First-principles data

* Zn4Be3H4Te5 in P1: r2SCAN+rVV10 total magnetic moment per atom 0.0 μ_B/atom
* cubic Pa<sub>2</sub>Mg<sub>2</sub>O<sub>7</sub> in No. 227: DFT-r2SCAN calculated electronic band gap 2.7 eV
* monoclinic Os<sub>4</sub>GeSi<sub>7</sub> in No. 9: DFT-r2SCAN atomic volume 14 Å^3/atom
* orthorhombic Pt<sub>2</sub>NiTh<sub>3</sub> in No. 63: DFT-r2SCAN total magnetic moment per atom 0.0 μ_B/atom
* triclinic Rh<sub>12</sub>InSb<sub>10</sub>Se<sub>13</sub> in No. 1: r2SCAN+rVV10 atomic volume 20 Å^3/atom
* hexagonal LiSiB in No. 187: DFT-r2SCAN formation energy from the elements 0.0 eV/atom
* trigonal Bi<sub>2</sub>Sn<sub>4</sub>Pt<sub>2</sub>Ir<sub>3</sub> in No. 164: DFT-r2SCAN total magnetic moment per atom 0.0 μ_B/atom
* Chevrel-phase MgMo3Se4 in P-1: r2SCANh total magnetic moment per atom 0.0 μ_B/atom